Formula & Symmetry & Functional & Remark & Maximum zone-center phonon frequency (no LO-TO splitting) [cm^-1] \\
\hline
Fe5CoNi4 & P4/mmm & PBEsol & without LO-TO splitting & 309 \\